compound & symmetry & case & functional & remark & result \\
\hline
BaAcSiO3N & #62 & (101)-oriented surface & PET-MAD, on structures that it relaxed and DFT didn't & on (101), next to Ac and Ba & energy barrier for dissociating gaseous H2 on the surface from a machine learning force field (MLFF), with structures optimised by the same model 0.04 eV; activation energy for H2* dissociation (ML potential energies and geometries) 0.34 eV; transition-state energy E_TS for dissociative adsorption of H2 (ML force field for both relaxation and energies) 0.04 eV \\
MnNi2ZnN & #123 & - & r²SCAN & - & average volume per atom 11.0 Å3/atom \\
Sr2Hf3N5 & R-3m & - & r²SCAN & - & bulk elastic modulus 184 GPa \\
MgSi30As34 & #12 & - & HSE06 & - & theoretical band gap 0.72 eV \\